| Formula | Symmetry | Theory | Result |
|---|---|---|---|
| Mo2NiRuP2 | P-62m | r²SCAN | ΔH_f -0.56 eV per atom |
| LiLuSe2 | I4_1/amd | HSE | calculated energy gap 2.46 eV |
| TiBeGe | P6_3/mmc | r²SCAN | calculated energy gap 0.00 eV |
| ordered Sr0.5Ca0.5Ru2As2 | Cmmm | r²SCAN | mean atomic volume 18.9 A^3/atom |
| K2NiO2 | R-3m | r²SCAN | mass density 2.33 g/cm3; E_coh per atom 3.69 eV per atom |
| LaFeAs2 | P4/nmm | r²SCAN | ΔH_f -0.93 eV per atom |
| Si3H3OBr7·2H2O | P1 | r2SCAN+D4 | mean atomic volume 22.1 A^3/atom |
| KBiPtHfO6 | R3 | r2SCAN+rVV10 | mean atomic volume 13.1 A^3/atom |
| NO2Cl | P2_12_12_1 | r2SCAN+D4 | calculated energy gap 3.38 eV |
| NaAgO2 | C2/m | r2SCAN+rVV10 | mass density 5.36 g/cm3; energy above the lowest-energy combination of other phases 28 meV per atom; E_coh per atom 3.32 eV per atom |
| VSCl | Pmmn | r2SCAN+rVV10 | mean atomic volume 20.1 A^3/atom |
| K6S5 | P31m | HSEsol | net spin moment 0.00 μB per atom |
| RbTlIn2Te4 | I422 | HSEsol | calculated energy gap 1.96 eV |
| AuAlO2 | I4_1/a | HSE | calculated minimum direct energy gap 1.28 eV |
| La2TeBr2 | P-3m1 | r2SCAN+rVV10 | mass density 5.49 g/cm3; E_coh per atom 4.73 eV per atom; DOS(E_F) 0.464 per eV per atom |
| K2Nb3Tc3Te6 | P-6 | HSE | calculated energy gap 0.99 eV |